DFT results

## TaAs (tantalum arsenide) (space group I41md), self-supporting film (orientation (001), thickness 1.17 nm), 8 atomic planes, different top and bottom terminations (top: Ta), ordered array of 8.4 N adatoms per nm² on the upper surface, at 300 K, current flow in the better-conducting in-plane ⟨100⟩ direction
RPBE on rescaled r²SCAN geometries results
remark: not checked against measurements
ballistic conductance per width: 5.54 G₀/nm
ballistic conductance per cross-sectional area: 0.363 ×10¹⁵ S/m²
ratio to the bulk's ballistic conductance per area: 8.96
ratio to the bulk's conductivity (at the same constant relaxation time): 6.49

## Nb (space group Im-3m), free-standing 0.7 nm thick (110) film, 3 atomic layers, with 6.4 H atoms/nm² adsorbed in an ordered layer on the top face, 300 K, current along [001]
r2SCAN meta-GGA results
remark: not checked against measurements
ballistic conductance per width (Fermi level shifted by -0.2 eV): 13.1 G₀/nm
ballistic conductance per width (Fermi level shifted by -0.1 eV): 13.2 G₀/nm
ballistic conductance per width (Fermi level shifted by +0.1 eV): 12.1 G₀/nm
ballistic conductance per width (Fermi level shifted by +0.2 eV): 12.0 G₀/nm